Computed values

With r2SCAN, we obtain for AlO₅Sr₂Y [Pnma] a theoretical electronic band gap of 3.64 eV. Calculations on Y2VTe5 [C2] with r²SCAN+rVV10 yield a theoretical electronic band gap of 0.27 eV. With HSE06, we obtain for FeLi₂O₁₂P₄ [Pnma] a theoretical electronic band gap of 4.47 eV. With r²SCAN+rVV10, we obtain for Mo(NH₃)₄O(OH)·2H₂O [Cm] a theoretical electronic band gap of 0.64 eV. Calculations on BMn₄Si₂ [I4/mmm] with r2SCAN yield a theoretical electronic band gap of 0.00 eV. Calculations on Nd₂O₆TiV [P2/c] with HSE06 (remark: 4f levels left out) yield a theoretical electronic band gap of 1.57 eV. With r2SCAN, we obtain for Ge₂MnNiY [P4/nmm] a theoretical electronic band gap of 0.00 eV. With HSE06, we obtain for AsB₂ [C2/m] a theoretical electronic band gap of 2.21 eV. With r2SCAN, we obtain for F₆SrTe [P2₁/c] a theoretical electronic band gap of 5.73 eV. With HSE06, we obtain for NH4CrCl3 [P21/c] a theoretical electronic band gap of 3.71 eV. With r²SCAN+rVV10, we obtain for Ag₄Bi₂Mg [P4₂/mnm] a theoretical electronic band gap of 0.00 eV. With r2SCAN, we obtain for Ba₃GaN₄Ti [P2₁/c] a theoretical electronic band gap of 1.61 eV. Calculations on ordered Cs₀.₆Li₀.₄I [Pnma] with HSE06 yield a theoretical electronic band gap of 4.70 eV. With r2SCAN, we obtain for Co2In2Si3 [P63/mmc] a theoretical electronic band gap of 0.00 eV. Calculations on Cu₃O₅W [Pma2] with r²SCAN+U yield a theoretical electronic band gap of 0.00 eV. Measurements on SnS2 (CdI2 type, berndtite, P-3m1) find a band gap of 2.2 eV. With HSE06, we obtain for SnS2 [P63/mmc] a theoretical electronic band gap of 0.98 eV.